SrTiO (P4/nmm, #129); r2SCAN; density: 4.80 g/cm³; energy above competing phases: 97 meV/atom; cohesive energy: 5.01 eV/atom; states at Fermi level: 0.47 per eV per atom
AuInHfO<sub>5</sub> (P2<sub>1</sub>2<sub>1</sub>2<sub>1</sub>, #19); r2SCAN; density: 8.67 g/cm³; energy above competing phases: 47 meV/atom; cohesive energy: 5.31 eV/atom
FePd6Pt (Fm-3m); r2SCAN; density: 12.55 g/cm³; energy above competing phases: 38 meV/atom; cohesive energy: 4.46 eV/atom; states at Fermi level: 0.94 per eV per atom
PrZn3WN5 (P21); r2SCAN; density: 7.24 g/cm³; energy above competing phases: 52 meV/atom
ScSn<sub>2</sub>Bi<sub>3</sub> (P3m1, #156); r²SCAN+rVV10; density: 7.72 g/cm³; energy above competing phases: 41 meV/atom; cohesive energy: 3.38 eV/atom; states at Fermi level: 0.14 per eV per atom
V<sub>6</sub>Fe<sub>12</sub>Ga<sub>5</sub>Ge (Cmmm, #65); r2SCAN; density: 7.99 g/cm³; energy above competing phases: 34 meV/atom; cohesive energy: 4.42 eV/atom; states at Fermi level: 0.37 per eV per atom
Au<sub>2</sub>SnMoS<sub>6</sub> (P1, #1); r²SCAN+rVV10; density: 5.93 g/cm³; energy above competing phases: 41 meV/atom; cohesive energy: 4.00 eV/atom
vanadium trifluoride (VF<sub>3</sub>) (R-3c, #167); r²SCAN+U; density: 3.56 g/cm³; energy above competing phases: -127 meV/atom [observed: density 3.363 g/cm³ (hexagonal)]